{"formula": "tetragonal Zn2OSe (101) surface", "sg": "#122", "case": "top layer half a plane of Zn, then Se", "xc": "DFT (r2SCAN)", "average surface stress (fxx + fyy)/2 (positive in tension) [N/m]": 2.0}
{"formula": "delta-strontium metasilicate (001) surface", "case": "top layer 2 O, then O", "xc": "DFT (r2SCAN)", "change in distance of the outermost O atoms from the slab midplane on relaxation [Å]": -0.08}